InGaZnO4 (amorphous, quench rate = 270 K/ps), O atom (bonded to 1 In, 1 Ga and 2 Zn; 3.62 Å from the defect) at interstitial H (charge +1; as a hydroxyl; nearest metals Zn at 2.4 Å, Zn at 2.5 Å, Ga at 2.6 Å, In at 2.8 Å and Zn at 2.8 Å)
functional: HSE06 on r2SCAN geometries
remark: such values missed their lab check; a learned potential made the glass; includes a lasting rearrangement of the glass
nuclear quadrupole coupling constant C_Q of ¹⁷O: -1.53 MHz

α-quartz silica [P3221], C–H defect pair (C_O–H_i), spin state with total moment 0 μB for defect charge +1 and 1 μB for defect charge 0
functional: HISS
remark: such values missed their lab check
structural relaxation energy of the q = +1 state from the atomic positions of the q = 0 state: 1.16 eV
electron–phonon coupling strength (Huang–Rhys factor) in charge state +1, from the geometry of charge state 0: 21
ħΩ (charge +1, +1/0 configuration coordinate): 46 meV
structural relaxation energy of the q = 0 state from the atomic positions of the q = +1 state: 1.22 eV
electron–phonon coupling strength (Huang–Rhys factor) in charge state 0, from the geometry of charge state +1: 20
ħΩ (charge 0, +1/0 configuration coordinate): 50 meV